DFT results

bare tetragonal SrTiO3(001), SrO-ended, etch step SF6(g) → 2 F (each on 2 Sr) + SF4 (on 1 Sr), where the SF4 is held only through its F, with no bond from its S to the surface (SF6 breaking its S-F bond), 1.21 nm² cell by r²SCAN+rVV10 -> F-S separation at the saddle point (bond broken in the reaction) 1.88 Å, lower bound on the magnitude of the transition-state imaginary frequency 219 cm^-1